DFT results

indium selenide In4Se3 (space group Pnnm, no. 58) / r²SCAN+rVV10 / volumetric mass density 5.95 g/cm^3 / energy relative to the most stable decomposition products 8 meV/atom / atomization energy per atom 3.21 eV atom⁻¹
YZrRu2 intermetallic (space group P4/mmm, no. 123), (210) face / DFT (r2SCAN) / E_surf 2.1 J m⁻²